Computed values

When C10H5BrCl2N2 (space group P21) is calculated with r2SCAN+rVV10, the me* along b is 3.0 mₑ, the electron effective mass along an axis tilted 22 degrees from [101] is 13 mₑ and the electron effective mass along an axis tilted 3 degrees from [10−1] is 31 mₑ.
When Ag2VO(P2O7) (space group P21/c) is calculated with r2SCAN+U, the electron effective mass along the c axis is 5.0 mₑ.